Calculated properties

r2SCAN+rVV10 gives Bi<sub>2</sub>Sn<sub>2</sub>Ca [R-3m] a PDOS(E<sub>F</sub>) of calcium 3d orbitals per eV per atom of Ca of 0.018, a PDOS(E<sub>F</sub>) of tin 5s orbitals per eV per atom of Sn of 0.020, a PDOS(E<sub>F</sub>) of tin 5p orbitals per eV per atom of Sn of 0.067, a PDOS(E<sub>F</sub>) of bismuth 6s orbitals per eV per atom of Bi of 0.010 and a PDOS(E<sub>F</sub>) of bismuth 6p orbitals per eV per atom of Bi of 0.039.
r²SCAN gives AlPt<sub>2</sub>Sc<sub>4</sub> [R-3m] a PDOS(E<sub>F</sub>) of scandium 3d orbitals per eV per atom of Sc of 0.76, a PDOS(E<sub>F</sub>) of platinum 5d orbitals per eV per atom of Pt of 0.10 and a PDOS(E<sub>F</sub>) of aluminum 3p orbitals per eV per atom of Al of 0.19.
r²SCAN gives IrMnTi<sub>2</sub> [P4/mmm] a PDOS(E<sub>F</sub>) of titanium 3d orbitals per eV per atom of Ti of 0.14, a PDOS(E<sub>F</sub>) of manganese 3d orbitals per eV per atom of Mn of 0.099 and a PDOS(E<sub>F</sub>) of iridium 5d orbitals per eV per atom of Ir of 0.070.
r²SCAN gives SrMgNiGe2 [I-4m2] a PDOS(E<sub>F</sub>) of strontium 4d orbitals per eV per atom of Sr of 0.31, a PDOS(E<sub>F</sub>) of nickel 3d orbitals per eV per atom of Ni of 0.86, a PDOS(E<sub>F</sub>) of germanium 4s orbitals per eV per atom of Ge of 0.033 and a PDOS(E<sub>F</sub>) of germanium 4p orbitals per eV per atom of Ge of 0.43.
r²SCAN predicts that Ca3MgIn3 [C2/m] has a PDOS(E<sub>F</sub>) of calcium 3d orbitals per eV per atom of Ca of 0.48, a PDOS(E<sub>F</sub>) of indium 5s orbitals per eV per atom of In of 0.033 and a PDOS(E<sub>F</sub>) of indium 5p orbitals per eV per atom of In of 0.89.
r2SCAN+rVV10 gives CuY<sub>4</sub>Te<sub>3</sub> [Cmmm] a PDOS(E<sub>F</sub>) of yttrium 4d orbitals per eV per atom of Y of 1.09, a PDOS(E<sub>F</sub>) of copper 3d orbitals per eV per atom of Cu of 0.090, a PDOS(E<sub>F</sub>) of tellurium 5s orbitals per eV per atom of Te of 0.005 and a PDOS(E<sub>F</sub>) of tellurium 5p orbitals per eV per atom of Te of 0.11.
r²SCAN predicts that Ni<sub>9</sub>Hf<sub>2</sub>Y [R-3m] has a PDOS(E<sub>F</sub>) of yttrium 4d orbitals per eV per atom of Y of 0.33, a PDOS(E<sub>F</sub>) of hafnium 5d orbitals per eV per atom of Hf of 0.42 and a PDOS(E<sub>F</sub>) of nickel 3d orbitals per eV per atom of Ni of 0.77.
r2SCAN+rVV10 gives GaBa<sub>2</sub>GeAs [Pmmn] a PDOS(E<sub>F</sub>) of barium 5d orbitals per eV per atom of Ba of 0.046, a PDOS(E<sub>F</sub>) of gallium 4s orbitals per eV per atom of Ga of 0.00, a PDOS(E<sub>F</sub>) of gallium 4p orbitals per eV per atom of Ga of 0.064, a PDOS(E<sub>F</sub>) of germanium 4s orbitals per eV per atom of Ge of 0.001, a PDOS(E<sub>F</sub>) of germanium 4p orbitals per eV per atom of Ge of 0.048 and a PDOS(E<sub>F</sub>) of arsenic 4s orbitals per eV per atom of As of 0.00.
r²SCAN predicts that La2NiScSe5 [Cmc21] has a PDOS(E<sub>F</sub>) of lanthanum 5d orbitals per eV per atom of La of 0.063, a PDOS(E<sub>F</sub>) of lanthanum 4f orbitals per eV per atom of La of 0.014, a PDOS(E<sub>F</sub>) of nickel 3d orbitals per eV per atom of Ni of 0.36, a PDOS(E<sub>F</sub>) of scandium 3d orbitals per eV per atom of Sc of 0.15 and a PDOS(E<sub>F</sub>) of selenium 4p orbitals per eV per atom of Se of 0.046.
r²SCAN gives Zn<sub>11</sub>Eu [I4<sub>1</sub>/amd] a PDOS(E<sub>F</sub>) of europium 5d orbitals per eV per atom of Eu of 0.44, a PDOS(E<sub>F</sub>) of europium 4f orbitals per eV per atom of Eu of 0.47 and a PDOS(E<sub>F</sub>) of zinc 3d orbitals per eV per atom of Zn of 0.004.
r²SCAN gives Sc6Si2Te3Se [C2/m] a PDOS(E<sub>F</sub>) of scandium 3d orbitals per eV per atom of Sc of 0.70, a PDOS(E<sub>F</sub>) of silicon 3p orbitals per eV per atom of Si of 0.072, a PDOS(E<sub>F</sub>) of tellurium 5s orbitals per eV per atom of Te of 0.002, a PDOS(E<sub>F</sub>) of tellurium 5p orbitals per eV per atom of Te of 0.068 and a PDOS(E<sub>F</sub>) of selenium 4p orbitals per eV per atom of Se of 0.042.
r²SCAN predicts that AlAuAgMn [F-43m] has a PDOS(E<sub>F</sub>) of manganese 3d orbitals per eV per atom of Mn of 0.49, a PDOS(E<sub>F</sub>) of silver 4d orbitals per eV per atom of Ag of 0.059, a PDOS(E<sub>F</sub>) of gold 5d orbitals per eV per atom of Au of 0.083 and a PDOS(E<sub>F</sub>) of aluminum 3p orbitals per eV per atom of Al of 0.40.
r²SCAN predicts that Li<sub>13</sub>Si<sub>4</sub> [Pbam] has a PDOS(E<sub>F</sub>) of silicon 3p orbitals per eV per atom of Si of 0.40.
r²SCAN gives LaCaGe<sub>3</sub> [Cmcm] a PDOS(E<sub>F</sub>) of calcium 3d orbitals per eV per atom of Ca of 0.32, a PDOS(E<sub>F</sub>) of lanthanum 5d orbitals per eV per atom of La of 0.47, a PDOS(E<sub>F</sub>) of lanthanum 4f orbitals per eV per atom of La of 0.13, a PDOS(E<sub>F</sub>) of germanium 4s orbitals per eV per atom of Ge of 0.035 and a PDOS(E<sub>F</sub>) of germanium 4p orbitals per eV per atom of Ge of 0.24.
r²SCAN predicts that Zn<sub>2</sub>Ag<sub>3</sub>Cu<sub>3</sub> [Amm2] has a PDOS(E<sub>F</sub>) of copper 3d orbitals per eV per atom of Cu of 0.079, a PDOS(E<sub>F</sub>) of silver 4d orbitals per eV per atom of Ag of 0.037 and a PDOS(E<sub>F</sub>) of zinc 3d orbitals per eV per atom of Zn of 0.005.
r²SCAN predicts that AlHfRu<sub>2</sub> [P4/mmm] has a PDOS(E<sub>F</sub>) of ruthenium 4d orbitals per eV per atom of Ru of 0.53, a PDOS(E<sub>F</sub>) of hafnium 5d orbitals per eV per atom of Hf of 0.28 and a PDOS(E<sub>F</sub>) of aluminum 3p orbitals per eV per atom of Al of 0.29.